When the aqueous conversion of [Ce(C6H5O7)(OH)(H2O)4] (square antiprismatic, singlet, ligand bound by 1 alcohol O and 2 carboxyl O, protonated at carboxyl O) to [Ce(C6H5O7)(OH)(H2O)2] (octahedral, singlet, ligand bound by 1 alcohol O and 2 carboxyl O, protonated at carboxyl O) (balanced by liquid water; ligand, in any protonation state: citrate) is calculated with r2SCAN-D4/SMD//B3LYP-D4 with no outer waters (remark: not checked against measurements), the ΔG° at 25 °C is 14.4 kJ mol⁻¹.
We ran rev-vdW-DF2//r2SCAN+rVV10 on the etch step *Al + *OH + HF(g) + NH3(g) → *Al-F + H2O(g) + NH3(g) (HF turning OH into H2O, with NH3 as the proton's relay) on hydroxylated α-Al$_{2}$O$_{3}$(1$\bar{1}$02) slab with a terminal OH density of 4.1 nm⁻² and a bridging OH density of 4.1 nm⁻² (periodic slab with a lateral area of 1.22 nm²) (remark: not checked against measurements; a barrierless path may exist; a better way to the gas may need less; a higher saddle may lie on the way; the saddle covers only a later part of the step) and found that its max(E$_{later}$ − E$_{earlier}$) over all pairs of states on the reaction pathway, desorption included is 2.58 eV.
When a C atom (in C5MoO5; bonded to O and Mo) of reacted Mo(CO)6 (split into C5MoO5 (on Pd) and CO (on Pd)) on adsorbate-free Pd (111) facet (surface coverage 0.95 nm⁻²) is calculated with r2SCAN on r2SCAN+rVV10 geometries (remark: other products may be lower), the ground-state Bader charge of C is 0.96 e.
We ran RPBE on r2SCAN geometries on amorphous Ta$_{50}$C$_{25}$N$_{25}$ with one Ta atom replaced by In (sample mean, one value per site) (remark: not checked against measurements; a learned potential made the glass; only 1 site gave a value; sites were chosen for an easy hop of the host's atom) and found that its E$_{bind}$ to an adjacent Ta vacancy (> 0 for attraction) is 0.60 eV, its vacancy exchange barrier with a neighboring Ta vacancy is 0.06 eV and its ΔE$_{a}$ vs Ta self-diffusion, vacancy hop (barrier difference − binding) is -2.15 eV.
When an added S atom in orthorhombic TiSi$_{2}$ (space group Fddd, no. 70) (on the Si sublattice, displacing the host Si, axes ordered a < b < c) is calculated with PBEsol + defect scattering theory (remark: not checked against measurements; less reliable, as a host atom has left its site), the isotropic average of the dilute-limit defect resistivity per at.% is 14.7 μΩ cm per at.%.
We ran PBEsol ΔSCF on r2SCAN+rVV10 geometries on a Cl atom (bonded to W, and to Ir of the surface; Cl-W 2.40 Å, Cl-surface Ir 2.40 Å; one of 2 alike) of intact adsorbed WCl5 on adsorbate-free Ir (111) facet (surface coverage 0.98 nm⁻²) (remark: its lab check passed, but had no case like this) and found that its Cl 2p3/2 core-level binding energy (CLBE, Fermi-level reference, aligned to one measured peak) is 198.65 eV.
When a Zn atom (bonded to 4 O at 1.93 to 2.03 Å) in amorphous In-Ga-Zn oxide (In:Ga:Zn = 5:1:6) (defect-free, quenched sample 5) is calculated with LAK on r2SCAN geometries (remark: such values missed their lab check; a learned potential made the glass), the electric quadrupole interaction constant C_Q(⁶⁷Zn) is 20.8 MHz.
We ran r2SCAN+rVV10 on the etch reaction FeCl2(s) + CH4(g) → FeCl(CH3)(g) + HCl(g) of solid FeCl$_{2}$ (space group C2/m) and found that its energy of the overall reaction per atom removed is 4.18 eV.
We ran DFT-HSE06 on an N vacancy in the near-interface region of SiO$_{2}$ on polar-face Al$_{0.25}$Ga$_{0.75}$N (in Al$_{0.25}$Ga$_{0.75}$N, 5.9 Å from interface 2 (Al$_{0.25}$Ga$_{0.75}$N (000$\bar{1}$), N face, against SiO$_{2}$), 2 Al + 2 Ga neighbours) (remark: one site in one model; this method missed its lab check) and found that its A$_{iso}$(69Ga) of the atom with the highest spin population, q = +2 is 226.2 MHz.
We ran RPBE//rev-vdW-DF2 on the reaction Rh(EtCp)(cod)* + H* → Rh(cod)* + EtCpH* on Rh(111) precovered with 10.2 H per nm² (1.57 nm² cell, EtCpH: 1-ethylcyclopentadiene, cod: 1,5-cyclooctadiene) (remark: the barrier may be too high, as the path starts above the reactants' lowest state; the path may rise further; a lower path may have been missed; only an estimate, as no saddle converged) and found that its activation energy E$_{a}$ (reference: reactants adsorbed separately) is 1.37 eV.
We ran LAK on r2SCAN geometries on an O atom (bonded to 1 In, 1 Ga and 1 Zn; 3.56 Å from the defect) at an O vacancy (charge 0; the missing O was bonded to 2 Ga and 1 Zn; nearest metals Ga at 1.7 Å, Ga at 1.7 Å, Zn at 2.8 Å, Ga at 3.2 Å and Ga at 3.3 Å) in amorphous In-Ga-Zn oxide (In:Ga:Zn = 1:3:2) (remark: such values missed their lab check; a learned potential made the glass) and found that its nuclear quadrupole coupling constant C_Q of ¹⁷O is 4.39 MHz.
When an O atom (bonded to 1 Al at 1.79 Å, 2 Zn at 1.93 to 1.97 Å and 1 Mg at 2.17 Å; bonded to the added Mg; 0.5 Å into the amorphous InGaZn4O7 from the interface) at Mg on Zn's site with added H (charge +1; 2.2 Å into the amorphous InGaZn4O7 from the interface) in a stack of amorphous InGaZn$_{4}$O$_{7}$ capped with amorphous Al$_{2}$O$_{3}$ is calculated with DFT-HSE06 (remark: one small model of the interface), the IAO atomic charge of oxygen in the electronic ground state is -1.19 e.